{"compound": "NiPtF₆", "space_group": "R3̄", "system": "+1.5% biaxial strain in the (10-10) plane, other dimensions held", "method": "HSE06 hybrid DFT", "calculated band gap [eV]": 4.37}
{"compound": "Mg₃ZrPd₄", "space_group": "P4/mmm", "method": "HSE06 hybrid DFT", "density of states within about 0.2 eV of the Fermi level [states/eV per atom]": 0.429}